DFT results

[r2SCAN] orthorhombic La₂AcTa₃O₁₂ in Cmc2₁: atomic volume = 13.9 Å^3/atom
[r2SCAN] cubic Ba₂GaNbO₆ in Fm3̄m: atomic volume = 13.1 Å^3/atom
[r2SCAN+rVV10] monoclinic PbS₂ in C2/c: atomic volume = 25.2 Å^3/atom
[r2SCAN+D4] tetragonal HfBi in P4/nmm: atomic volume = 26.7 Å^3/atom
[r2SCAN] triclinic ScZr₂TaO₈ in P1̄: atomic volume = 10.9 Å^3/atom
[r2SCAN] Lu2NiP2 in P-4m2: atomic volume = 18.1 Å^3/atom
[r2SCAN] Nb₂GaC MAX phase: atomic volume = 14.4 Å^3/atom
[r2SCANh] ilmenite-type TiSnO₃ in R3̄: atomic volume = 16.1 Å^3/atom
[r2SCAN+U] monoclinic AlV₃O₉ in C2/c: atomic volume = 14.6 Å^3/atom
[r2SCAN+rVV10] trigonal Be₂NOF₅ in P3: atomic volume = 11.6 Å^3/atom
[PBEsol] tetragonal ZrSn₂O₆ in P4₂/mnm: atomic volume = 12.4 Å^3/atom
[r2SCAN+rVV10] monoclinic Tl₂PdAs₄Se₈ in C2/c: atomic volume = 27.1 Å^3/atom